DFT results

Calculations on Mg_Hf–W_Hf in monoclinic hafnium dioxide (#14) (charge +1, spin 1/2, about C1 symmetry, nucleus: O with 3 Hf at 2.03 to 2.14 Å, 2.79 Å from the atom with the most spin) with HSE06 (remark: this charge is never the stable one) yield an isotropic hyperfine interaction with the oxygen-17 nucleus of -7.15 MHz, an anisotropic ¹⁷O hyperfine coupling constant b (A∥ = a + 2b) of -6.65 MHz, a ¹⁷O NQCC of -1.15 MHz, a η of 0.46, a net unpaired spin inside the atomic Voronoi polyhedron of 0.037 electrons and a s-orbital spin population in the atom's PAW sphere of 0.001 electrons.
With HSE06, we obtain for C_Al–Ga_Al in corundum (aluminium oxide) (charge 0, spin 1/2, about C1 symmetry, nucleus: O with 1 C at 1.39 Å and 3 Al at 1.96 to 2.17 Å, 1.39 Å from the atom with the most spin) (remark: this charge is never the stable one) an isotropic hyperfine interaction with the oxygen-17 nucleus of -14.2 MHz, an anisotropic ¹⁷O hyperfine coupling constant b (A∥ = a + 2b) of -13.7 MHz, a ¹⁷O NQCC of -9.04 MHz, a η of 0.23, a net unpaired spin inside the atomic Voronoi polyhedron of 0.067 electrons and a s-orbital spin population in the atom's PAW sphere of 0.002 electrons.
Calculations on Si_Hf–H_i in hafnium orthosilicate (#141) (charge 0, spin 1/2, about C1 symmetry, nucleus: O with 1 Si at 1.61 Å and 1 Hf at 2.05 Å, 2.47 Å from the atom with the most spin) with PBEsol on HSE06 geometries (remark: this charge is never the stable one) yield an isotropic hyperfine interaction with the oxygen-17 nucleus of -24.0 MHz, an anisotropic ¹⁷O hyperfine coupling constant b (A∥ = a + 2b) of -6.30 MHz, a ¹⁷O NQCC of -2.91 MHz and a net unpaired spin inside the atomic Voronoi polyhedron of 0.046 electrons.
With PBEsol on HSE06 geometries, we obtain for N_O–Ti_Hf in ordered Hf0.5Zr0.5O2 (#7) (polar orthorhombic phase, Hf and Zr in alternate (001) planes, charge 0, spin 1/2, on the O site with 2 Hf and 1 Zr at a mean 2.11 Å, about C1 symmetry, nucleus: O with 2 Hf at 2.03 to 2.16 Å and 1 Zr at 2.16 Å, 2.69 Å from the atom with the most spin) (remark: this charge is never the stable one) an isotropic hyperfine interaction with the oxygen-17 nucleus of -10.0 MHz, an anisotropic ¹⁷O hyperfine coupling constant b (A∥ = a + 2b) of -8.31 MHz, a ¹⁷O NQCC of 1.47 MHz and a net unpaired spin inside the atomic Voronoi polyhedron of 0.052 electrons.
With r²SCAN on HSE06 geometries, we obtain for Rh on Zr's site in monoclinic ZrO2 (P21/c) (charge +2, spin 3/2, about C1 symmetry, nucleus: O with 4 Zr at 2.16 to 2.32 Å, 4.81 Å from the atom with the most spin) (remark: a lower, rearranged state exists; in a test radical the isotropic part was over 25% off the all-electron value) an isotropic hyperfine interaction with the oxygen-17 nucleus of -2.18 MHz and an anisotropic ¹⁷O hyperfine coupling constant b (A∥ = a + 2b) of -1.75 MHz.